Task: estimate the AMSET (on r²SCAN's bands) result for rhombohedral tetraaluminium tricarbide (wavelength: 355, thickness: 2000, diameter: 50, bias: 3, gap: HSE06, bands: semilocal).
Answer: electron mobility in the photodiode 403.7 cm² V⁻¹ s⁻¹ and μ<sub>h</sub> (photodiode) 33.2 cm² V⁻¹ s⁻¹

Q: What does AMSET (on r²SCAN's bands) give for ordered Mg<sub>0.5</sub>Hg<sub>0.125</sub>Zn<sub>0.375</sub>Te (space group P-4) (wavelength: 355, thickness: 2000, diameter: 80, bias: 5, gap: HSE06, bands: semilocal)?
A: The electron mobility in the photodiode is 173.1 cm² V⁻¹ s⁻¹ and the μ<sub>h</sub> (photodiode) is 28.9 cm² V⁻¹ s⁻¹.

Q: What does AMSET (on r²SCAN's bands) give for ordered Sn<sub>0.5</sub>Si<sub>0.5</sub>O<sub>2</sub> (space group P-1) (wavelength: 248, thickness: 2000, diameter: 80, bias: 5, gap: HSE06, bands: semilocal)?
A: The electron mobility in the photodiode is 69.0 cm² V⁻¹ s⁻¹ and the μ<sub>h</sub> (photodiode) is 2.5 cm² V⁻¹ s⁻¹.

Task: estimate the AMSET (on r²SCAN's bands) result for CaAl<sub>2</sub>C<sub>2</sub> (space group P-3m1) (wavelength: 405, thickness: 400, diameter: 20, bias: 0.8, gap: HSE06, bands: semilocal, shift: 0.2) (remark: with an input set by hand).
Answer: electron mobility in the photodiode 233.8 cm² V⁻¹ s⁻¹ and μ<sub>h</sub> (photodiode) 78.3 cm² V⁻¹ s⁻¹

Task: estimate the AMSET (on r²SCAN's bands) result for caesium germanium chloride (CsGeCl<sub>3</sub>) (space group Cmc2<sub>1</sub>).
Answer: electron mobility in the photodiode 16.2 cm² V⁻¹ s⁻¹ and μ<sub>h</sub> (photodiode) 44.1 cm² V⁻¹ s⁻¹

Q: What does AMSET (on r²SCAN's bands) give for YCdSnSbO<sub>7</sub> (space group Imma) (wavelength: 248, thickness: 2000, diameter: 50, bias: 3, gap: G0W0, bands: semilocal)?
A: The electron mobility in the photodiode is 86.1 cm² V⁻¹ s⁻¹ and the μ<sub>h</sub> (photodiode) is 2.7 cm² V⁻¹ s⁻¹.

Task: estimate the AMSET (on r²SCAN's bands) result for NaTlCl<sub>2</sub> (space group R-3m) (wavelength: 193, thickness: 2000, diameter: 80, bias: 5, gap: HSE06, bands: semilocal).
Answer: electron mobility in the photodiode 6.8 cm² V⁻¹ s⁻¹ and μ<sub>h</sub> (photodiode) 3.6 cm² V⁻¹ s⁻¹

Task: estimate the AMSET (on r²SCAN's bands) result for CaO (space group P63/mmc) (wavelength: 193, thickness: 2000, diameter: 50, bias: 3, gap: HSE06, bands: semilocal).
Answer: electron mobility in the photodiode 52.3 cm² V⁻¹ s⁻¹ and μ<sub>h</sub> (photodiode) 7.9 cm² V⁻¹ s⁻¹

Task: estimate the AMSET (on r²SCAN's bands) result for ordered Mg<sub>0.5</sub>Zn<sub>0.5</sub>GeAs<sub>2</sub> (space group P222<sub>1</sub>) (wavelength: 630, thickness: 500, diameter: 5, bias: 0, gap: HSE06, bands: semilocal).
Answer: electron mobility in the photodiode 4930.3 cm² V⁻¹ s⁻¹ and μ<sub>h</sub> (photodiode) 390.0 cm² V⁻¹ s⁻¹

Task: estimate the AMSET (on r²SCAN's bands) result for Y<sub>16</sub>O<sub>21</sub>N<sub>2</sub> (space group P1) (wavelength: 266, thickness: 1000, diameter: 30, bias: 2, gap: HSE06, bands: semilocal).
Answer: electron mobility in the photodiode 25.9 cm² V⁻¹ s⁻¹ and μ<sub>h</sub> (photodiode) 5.2 cm² V⁻¹ s⁻¹

Q: What does AMSET (on r²SCAN's bands) give for PbGa<sub>2</sub>O<sub>5</sub> (space group P2<sub>1</sub>/c) (wavelength: 355, thickness: 2000, diameter: 80, bias: 5, gap: HSE06, bands: semilocal)?
A: The electron mobility in the photodiode is 209.7 cm² V⁻¹ s⁻¹ and the μ<sub>h</sub> (photodiode) is 2.3 cm² V⁻¹ s⁻¹.

Task: estimate the AMSET (on r²SCAN's bands) result for K<sub>2</sub>PdP<sub>2</sub> (space group Cmcm) (wavelength: 630, thickness: 500, diameter: 5, bias: 0, gap: HSE06, bands: semilocal).
Answer: electron mobility in the photodiode 5.6 cm² V⁻¹ s⁻¹ and μ<sub>h</sub> (photodiode) 10.5 cm² V⁻¹ s⁻¹

Task: estimate the AMSET (on r²SCAN's bands) result for MgIn2O4 (space group R3m).
Answer: electron mobility in the photodiode 195.2 cm² V⁻¹ s⁻¹ and μ<sub>h</sub> (photodiode) 2.4 cm² V⁻¹ s⁻¹

Q: What does AMSET (on HSE06's bands) give for Tl<sub>2</sub>HgS<sub>4</sub> (space group I-4) (wavelength: 940, thickness: 800, diameter: 10, bias: 2.8, gap: HSE06, bands: hse06)?
A: The electron mobility in the photodiode is 234.7 cm² V⁻¹ s⁻¹ and the μ<sub>h</sub> (photodiode) is 20.8 cm² V⁻¹ s⁻¹.

Task: estimate the AMSET (on r²SCAN's bands) result for HgGeSe<sub>3</sub> (space group C222<sub>1</sub>) (wavelength: 470, thickness: 500, diameter: 20, bias: 1.2, gap: HSE06, bands: semilocal).
Answer: electron mobility in the photodiode 141.0 cm² V⁻¹ s⁻¹ and μ<sub>h</sub> (photodiode) 18.2 cm² V⁻¹ s⁻¹

Task: estimate the AMSET (on HSE06's bands) result for Bi<sub>3</sub>InS<sub>6</sub> (space group R3m).
Answer: electron mobility in the photodiode 93.4 cm² V⁻¹ s⁻¹ and μ<sub>h</sub> (photodiode) 51.9 cm² V⁻¹ s⁻¹

Q: What does AMSET (on r²SCAN's bands) give for ordered CdSe<sub>0.25</sub>S<sub>0.75</sub> (space group P-43m) (wavelength: 405, thickness: 500, diameter: 20, bias: 1.2, gap: HSE06, bands: semilocal)?
A: The electron mobility in the photodiode is 332.9 cm² V⁻¹ s⁻¹ and the μ<sub>h</sub> (photodiode) is 20.6 cm² V⁻¹ s⁻¹.

Task: estimate the AMSET (on HSE06's bands) result for FeGeSi<sub>30</sub> (space group P1).
Answer: electron mobility in the photodiode 288.1 cm² V⁻¹ s⁻¹ and μ<sub>h</sub> (photodiode) 4164.3 cm² V⁻¹ s⁻¹

Task: estimate the AMSET (on r²SCAN's bands) result for LaV3O9 (space group P21/m).
Answer: electron mobility in the photodiode 2.4 cm² V⁻¹ s⁻¹ and μ<sub>h</sub> (photodiode) 0.9 cm² V⁻¹ s⁻¹

Q: What does AMSET (on r²SCAN's bands) give for ferroelectric barium aluminum oxide (wavelength: 193, thickness: 2000, diameter: 50, bias: 3, gap: HSE06, bands: semilocal) (remark: without piezoelectric scattering)?
A: The electron mobility in the photodiode is 15.6 cm² V⁻¹ s⁻¹ and the μ<sub>h</sub> (photodiode) is 0.4 cm² V⁻¹ s⁻¹.

Q: What does AMSET (on HSE06's bands) give for InAl<sub>4</sub>BiSb<sub>4</sub> (space group R3m) (wavelength: 940, thickness: 800, diameter: 10, bias: 2.8, gap: HSE06, bands: hse06)?
A: The electron mobility in the photodiode is 532.5 cm² V⁻¹ s⁻¹ and the μ<sub>h</sub> (photodiode) is 930.1 cm² V⁻¹ s⁻¹.

Q: What does AMSET (on r²SCAN's bands) give for Be2SeS (space group Pmn21) (wavelength: 248, thickness: 2000, diameter: 50, bias: 3, gap: HSE06, bands: semilocal)?
A: The electron mobility in the photodiode is 549.6 cm² V⁻¹ s⁻¹ and the μ<sub>h</sub> (photodiode) is 252.6 cm² V⁻¹ s⁻¹.

Task: estimate the AMSET (on r²SCAN's bands) result for CuBe2InSe4 (space group I-42m) (wavelength: 470, thickness: 400, diameter: 20, bias: 0.8, gap: HSE06, bands: semilocal).
Answer: electron mobility in the photodiode 388.2 cm² V⁻¹ s⁻¹ and μ<sub>h</sub> (photodiode) 51.1 cm² V⁻¹ s⁻¹

Q: What does AMSET (on r²SCAN's bands) give for CrVO4-type indium orthophosphate (space group Cmcm) (wavelength: 193, thickness: 2000, diameter: 80, bias: 5, gap: HSE06, bands: semilocal)?
A: The electron mobility in the photodiode is 49.1 cm² V⁻¹ s⁻¹ and the μ<sub>h</sub> (photodiode) is 5.8 cm² V⁻¹ s⁻¹.